DFT results

Within HSE06 hybrid DFT, HfTa3V8 [P3m1] is found to have a DOS within ~0.4 eV of EF of 0.964 states/eV per atom. The (001) surface of K2SCl6 [C2/m] (11.1 Å film) was studied in r2SCAN+D3(BJ), where its conduction band minimum below the vacuum level equals 4.2 eV. A mercury atom occupying a zinc lattice site (HgZn) (next to 7 Cu, 1 Pt and 6 Zn) in Cu2PtZn3 [P-3m1] (substitution level 1/18) was studied in r2SCAN meta-GGA, where its energy of substitution equals 0.9 eV. A neutral gallium-on-indium antisite defect (GaIn) in AlGa2In2N5 [I-4m2] (50-atom supercell) was studied in GW (G₀W₀@PBE), where its calculated largest energy gap near the Fermi level equals 1.370 eV and its calculated occupied-unoccupied gap equals 1.370 eV. The (1 0 0) surface of Ge2Ni2Zr [P4/nmm] (t_film = 3.8 Å) was studied in DFT (PBEsol), where its DOS within ~0.2 eV of EF equals 0.912 states/eV per atom. Within DFT-LDA, a neutral Ni-on-Se antisite in a sheet of Ni5SiSe2 (32-atom cell, from the pure elements) (remark: doubtful: it includes the strain energy of another functional's geometry) is found to have an energy of formation of 3.4 eV. Sr substituting for Ba (6-fold site) in Ba2Ca2PBiO [I4mm] (1 in 10) was studied in PET-OMAD-S (machine-learned potential), where its energy of substitution equals -0.1 eV. CoNi3 [R-3m] was studied in HSE06 hybrid DFT, where its DOS within ~0.2 eV of EF equals 0.490 states/eV per atom, its spin polarisation near the Fermi level equals -58.85 % and its largest on-site spin moment equals 2.132 μB. In experiments on CoNi3 (Fm-3m), the ordered moment is 1.9 μB (for Co, neutron diffraction). The (1 0 0) surface of Au4Cu3InSn4 [C2/m] (t_film = 13.2 Å) was studied in rev-vdW-DF2, where its work function Φ equals 4.5 eV. A neutral Se vacancy (site 1 of 3) in HfSn2Se6 [P-3m1] (36-atom cell, from the pure elements) was studied in HSE06+D3(BJ) (remark: doubtful: it includes the strain energy of another functional's geometry), where its energy of formation equals 4.6 eV. Within DFT (PBEsol), Sc4PtCu2Ga [R-3m] is found to have a compression modulus of 107 GPa. HgS4SnTl2 [C2] was studied in HSE06 hybrid DFT, where its cell parameter a equals 10.28 Å, its unit-cell parameter b equals 8.327 Å, its unit-cell parameter c equals 6.901 Å, its D_calc equals 6.268 g cm⁻³, its mean NN distance equals 2.573 Å and its average nearest-neighbor distance around Hg (CN = 2) equals 2.377 Å. In experiments on HgS4SnTl2 (tetragonal, I-42m), the density is 6.876 g/cm³ (calculated from X-ray cell).